Calculations on ScPO4 (P6222) with DFT-PBEsol (remark: doubtful) yield a reciprocal of the direction-averaged inverse hole effective mass of 2.456 m_e.
With DFT-PBEsol, we obtain for RaPdCl6 (R-3m) a reciprocal of the direction-averaged inverse hole effective mass of 1.492 m_e, a Hill shear modulus of 10.77 GPa, a VRH-averaged elastic modulus E of 28.28 GPa, a C11 of 30.92 GPa and a C12 of 16.82 GPa.
With SOGGA, we obtain for AlLa₂O₆Sc (No. 187) a reciprocal of the direction-averaged inverse hole effective mass of 1.460 m_e.
With revTPSS, we obtain for Ba₂BiO₉ScZr₂ (No. 65) (remark: doubtful) a reciprocal of the direction-averaged inverse hole effective mass of 1.621 m_e.
Calculations on H3PO4 (Cm) (at 2 GPa) with rev-vdW-DF2 (remark: doubtful) yield a reciprocal of the direction-averaged inverse hole effective mass of 2.775 m_e.
With DFT-r2SCAN, we obtain for HgO₈SiZn₅ (No. 71) (remark: doubtful) a reciprocal of the direction-averaged inverse hole effective mass of 0.736 m_e.
With DFT-PBEsol, we obtain for AgGaS₃Zn (No. 8) ((001) biaxial strain, ε = -1%) (remark: doubtful) a reciprocal of the direction-averaged inverse hole effective mass of 1.005 m_e.
Calculations on Ba3CaHf2O8 (P-3m1) with DFT (LDA) (remark: doubtful) yield a reciprocal of the direction-averaged inverse hole effective mass of 1.711 m_e.
Calculations on RbVOCl4 (C2) with rev-vdW-DF2 (remark: doubtful) yield a reciprocal of the direction-averaged inverse hole effective mass of 4.039 m_e.
With DFT-r2SCAN, we obtain for Fr4HgP2 (R-3m) a reciprocal of the direction-averaged inverse hole effective mass of 1.003 m_e, a Hill shear modulus of 5.95 GPa, a VRH-averaged elastic modulus E of 15.59 GPa, a C11 of 22.79 GPa and a C12 of 10.15 GPa.
Calculations on elpasolite Cl₆Cs₂NaYb ((001) biaxial strain, ε = -1.2%) with DFT-PBEsol (remark: doubtful) yield a reciprocal of the direction-averaged inverse hole effective mass of 1.629 m_e.
With DFT (LDA), we obtain for hafnium silicate (HfSiO₄) (No. 65) ((010) biaxial strain, ε = -2.4%) a reciprocal of the direction-averaged inverse hole effective mass of 1.651 m_e.
With HLE16, we obtain for Cu₂O₂Sr (No. 141) (+2% biaxial strain in (100), no Poisson relaxation) a reciprocal of the direction-averaged inverse hole effective mass of 1.483 m_e.
Calculations on LiO₆Ti₂Y (No. 146) (fixed LiScTi₂O₆ cell) with DFT-PBEsol (remark: doubtful) yield a reciprocal of the direction-averaged inverse hole effective mass of 2.722 m_e.
With PBEsol+D3, we obtain for CaHgAs (C2/m) (remark: doubtful: the gap is so narrow that the bands may be inverted) a reciprocal of the direction-averaged inverse hole effective mass of 0.231 m_e.
With DFT-r2SCAN, we obtain for In2Al5As4P3 (R3m) (at 1 GPa) a reciprocal of the direction-averaged inverse hole effective mass of 0.313 m_e.
Calculations on C₆H₄F₄Br₂P₂ (No. 2) with rVV10 yield a reciprocal of the direction-averaged inverse hole effective mass of 1.987 m_e, a Hill shear modulus of 4.88 GPa, a VRH-averaged elastic modulus E of 12.81 GPa and a ν_H of 0.311.
With DFT (LDA), we obtain for Al₂C₆Cl₁₀N₂S₄ (No. 2) (+2% [001] uniaxial strain, lateral dimensions fixed) (remark: doubtful) a reciprocal of the direction-averaged inverse hole effective mass of 2.540 m_e.
Calculations on AlGaTe2 (Cm) (-1.5% biaxial strain in the (001) plane) with GLLB-SC yield a reciprocal of the direction-averaged inverse hole effective mass of 0.380 m_e.
With SCAN+rVV10, we obtain for BaLi4P2 (R-3m) (remark: doubtful: the cell isn't fully relaxed) a reciprocal of the direction-averaged inverse hole effective mass of 0.529 m_e.
With r2SCAN+D3(BJ), we obtain for C4H6I2N2Zn (Cmcm) (remark: doubtful) a reciprocal of the direction-averaged inverse hole effective mass of 1.314 m_e.
With vdW-DF-cx, we obtain for CdMg₂O₄Zn (No. 156) ((0001) biaxial strain, ε = -1.2%) a reciprocal of the direction-averaged inverse hole effective mass of 0.928 m_e, a strain-induced change in total energy of 1.850 meV per atom and a mean in-plane stress σ_∥ (positive = tensile) of -1.706 GPa.
Calculations on C₁₁H₁₃ClN₂O (No. 2) (+1.5% strain applied along the [100] axis) with r2SCAN+D3(BJ) (remark: doubtful) yield a reciprocal of the direction-averaged inverse hole effective mass of 5.329 m_e.
Calculations on chalcopyrite copper aluminum diselenide (No. 122) (+3% biaxial strain in (100), no Poisson relaxation) with DFT-PBEsol yield a reciprocal of the direction-averaged inverse hole effective mass of 0.290 m_e, a strain-induced change in total energy of 17.55 meV per atom and a mean in-plane stress σ_∥ (positive = tensile) of 4.164 GPa.
Calculations on Cd₂Mg₃O₈Zn₃ (No. 8) (at 6 GPa) with DFT-r2SCAN yield a reciprocal of the direction-averaged inverse hole effective mass of 1.107 m_e.
Calculations on BeN₄Sc₂Si (No. 121) with DFT-r2SCAN yield a reciprocal of the direction-averaged inverse hole effective mass of 1.826 m_e, a Hill shear modulus of 50.58 GPa, a VRH-averaged elastic modulus E of 137.8 GPa, a C11 of 209.5 GPa and a C12 of 142.7 GPa.
Calculations on BaCaNH (P63mc) with HLE17 yield a reciprocal of the direction-averaged inverse hole effective mass of 2.549 m_e.
Calculations on Cd₃S₃Se₂Sn₂ (No. 44) with DFT-PBEsol yield a reciprocal of the direction-averaged inverse hole effective mass of 2.536 m_e.
Calculations on Cl₉Cs₄I₃Pb₄ (No. 6) ((100) biaxial strain, ε = +1%) with DFT-r2SCAN yield a reciprocal of the direction-averaged inverse hole effective mass of 1.830 m_e, a strain-induced change in total energy of 0.331 meV per atom and a mean in-plane stress σ_∥ (positive = tensile) of 0.198 GPa.
With optB86b-vdW, we obtain for C6H10O6 (C2) (at 6 GPa) a reciprocal of the direction-averaged inverse hole effective mass of 1.888 m_e.
With DFT-r2SCAN, we obtain for Pb₄Se₂Te₃Zn (No. 107) (remark: doubtful: the gap is so narrow that the bands may be inverted) a reciprocal of the direction-averaged inverse hole effective mass of 0.261 m_e.
Calculations on Al₂LaO₆Sc (No. 123) (+0.75% [100]/[001] shear strain) with mBJ yield a reciprocal of the direction-averaged inverse hole effective mass of 0.892 m_e.